Calculated properties

We ran PBEsol+DMFT on a neutral N monovacancy (next to 6 Cr) in Hf2ZrCr2N5 (R-3m, No. 166) (cell size N_atoms = 40) and found that its largest lasting moment of a d shell in the paramagnet is 2.403 μB and its largest instantaneous moment of a d shell is 2.748 μB.
When a neutral Mo monovacancy (site 2 of 5) in TaNbMo5P7 (P3m1, No. 156) (cell size N_atoms = 42) is calculated with DFT-PBEsol, the density of states within about 0.4 eV of the Fermi level is 0.405 states/eV per atom.
We ran DFT (r2SCAN) on neutral Ru on the Al site (site 2 of 3) in Ru2CoNi2Al3 (R3m, No. 160) (pure-element reservoirs, 32-atom supercell) and found that its formation energy is 2.83 eV.
When the (110) surface of Pt4NiAg (P4/mmm) (7.8 Å film) is calculated with BEEF-vdW (remark: doubtful: it includes the strain energy of another functional's geometry), the surface energy is 1.68 J/m2.
We ran optB88-vdW on Pt substituting for Mg in MgGeP2 (I-42d) (1 in 8) (remark: doubtful: it includes the strain energy of another functional's geometry) and found that its substitution energy is 1.35 eV.
We ran DFT (r2SCAN) on Bi substituting for Mg (site 3 of 3) in Mg3Cd3S5Se (Pm) (1 in 6) and found that its net spin moment of the cell is 1 μB and its largest spin moment on one atom is 0.282 μB.
When YIr4Ge6 (I-42m, No. 121) is calculated with BEEF-vdW, the density of states within about 0.4 eV of the Fermi level is 0.334 states/eV per atom.
We ran hybrid DFT (HSE06) on ordered In0.75Ga0.25As (Amm2, No. 38) and found that its density is 5.190 g/cm³, its mean distance to the nearest neighbour is 2.560 Å, its lattice constant a is 4.245 Å, its lattice constant b is 10.48 Å, its lattice constant c is 10.27 Å and its mean distance from In to its 4 nearest neighbours is 2.637 Å.
When a Ge substitutional on As (next to 1 As and 3 Re) in Re3As7 (Im-3m, No. 229) (1/28 substitution) is calculated with DFT (r2SCAN), the substitution energy is -0.63 eV.
We ran DFT-PBEsol on a (11-20)-oriented surface of SrPtGa (P-6m2, No. 187) (10.8 Å thick film) (remark: doubtful) and found that its density of states within about 0.2 eV of the Fermi level is 0.487 states/eV per atom.
When La4Y3AlO12 (P-1, No. 2) is calculated with MACE-MPA-0 (machine-learned potential), the volume is 14.5 Å³/atom.
When a neutral N monovacancy in TiTaAlN (P-6m2, No. 187) (pure-element reservoirs, 32-atom supercell) is calculated with DFT-PBEsol (remark: doubtful), the formation energy is 3.38 eV.
When a (001)-oriented surface of ordered Ge0.4Si0.6 (C2/c, No. 15) (hydrogen-terminated film, 6.2 Å thick) is calculated with DFT (r2SCAN), the ionization energy is 5.28 eV.
When a neutral Ge monovacancy (site 2 of 4) in ordered Sn0.5Si2.5Ge2C (P3m1, No. 156) (pure-element reservoirs, 36-atom supercell) is calculated with DFT (r2SCAN), the formation energy is 2.81 eV.
We ran hybrid DFT (HSE06) on a (010)-oriented surface of Ba3MgGe2 (Ibam, No. 72) (15.3 Å thick film) and found that its surface energy is 0.40 J/m2.
We ran vdW-DF3-opt2 on a (010)-oriented surface of Au4CuGa (Cmmm, No. 65) (21.7 Å thick film) (remark: doubtful) and found that its density of states within about 0.2 eV of the Fermi level is 0.270 states/eV per atom.